DFT results

r2SCAN+rVV10 run on SiH3(NiPr2)/NiSi(010) adsorption system, bare substrate, Pnma axes with b < a and b < c, associative (non-dissociative) adsorption at 0.89 nm⁻² (remark: the thin slab distorts; the surface is metastable, as it has a lower form) finished: largest change in C-N bond length on adsorption = 0.052 Å
r2SCAN+rVV10 run on HfCp(NMe2)3 adsorbed on bare monoclinic HfO2(-111), associative (non-dissociative) adsorption at 0.76 nm⁻² finished: largest change in C-N bond length on adsorption = 0.035 Å